DFT results

We ran r2SCAN on monoclinic Ca8Mg2Ni (C2/m) and found that its plasma frequency is 2.96 eV, its rms Fermi velocity is 3.47 ×10⁵ m/s, its resistivity times mean free path is 21.3 ×10⁻¹⁶ Ω m², its lowest plasma frequency is 2.87 eV, its highest plasma frequency is 3.04 eV and its resistivity times mean free path along best axis is 19.5 ×10⁻¹⁶ Ω m².